First-principles data

- K2MnHgCl6 (P-1, triclinic), (110) facet, 14.4 Å thick film: hybrid DFT (HSE06) (remark: not the ground state) surface energy -0.04 J/m²
- In2NAs (Pmc21, orthorhombic), (110) facet, 10.1 Å thick film: CHGNet 0.3.0 (machine-learned potential) surface energy 0.19 J/m²
- MgRh3In2 (Cmmm, orthorhombic), (010) facet, 20.1 Å thick film: DFT (PBEsol) surface energy 1.67 J/m²
- RuPt2Al4 (R-3m, rhombohedral), (0001) facet, 13.7 Å thick film: PET-MAD-S 1.6 (machine-learned potential) surface energy 1.65 J/m²
- Fr4OCl2 (I4/mmm, tetragonal), (100) facet, 8.7 Å thick film: N12 (remark: doubtful: it includes the strain energy of another functional's geometry) surface energy 0.06 J/m²
- Zr2AgAl (I4/mmm), (100) surface, 4.3 Å film: MACE-MPA-0 (machine-learned potential) surface energy 1.45 J/m²
- In3Ga2Sb5 (I-4m2), (100) surface, 6.7 Å film: DFT-LDA (remark: doubtful: it includes the strain energy of another functional's geometry) surface energy 0.58 J/m²
- CoNiAl6 (R3m, rhombohedral), (11-20) facet, 4.1 Å thick film: DFT (r2SCAN) surface energy 1.31 J/m²
- TaRu3Co2Al4 (Amm2, orthorhombic), (010) facet, 4.2 Å thick film: DFT (r2SCAN) (remark: doubtful) surface energy 2.41 J/m²
- VTa2NbC4 (R3m, rhombohedral), (11-20) facet, 6.2 Å thick film: hybrid DFT (HSE06) (remark: doubtful: it includes the strain energy of another functional's geometry) surface energy 3.39 J/m²
- Ni6Zn2C (Fm-3m), (111) surface, 4.2 Å film: r²SCAN+rVV10 surface energy 2.40 J/m²
- TbPd2Ge2 (I4/mmm, tetragonal), (100) facet, 4.2 Å thick film: PET-OMat-S (machine-learned potential) surface energy 1.07 J/m²
- CuInSn (R-3m, rhombohedral), (11-20) facet, 6.7 Å thick film: hybrid DFT (HSE06) (remark: doubtful: it includes the strain energy of another functional's geometry) surface energy 0.64 J/m²
- Tb2Ni2Sn (P4/mbm, tetragonal), (100) facet, 7.2 Å thick film: MACE-MPA-0 (machine-learned potential) surface energy 1.16 J/m²
- ZrVAg (P4/nmm), (110) surface, 8.6 Å film: hybrid DFT (HSE06) (remark: doubtful: it includes the strain energy of another functional's geometry) surface energy 1.68 J/m²
- GaAlNP (Pmc21, orthorhombic), (110) facet, 12.1 Å thick film: DFT (PBEsol) surface energy 0.76 J/m²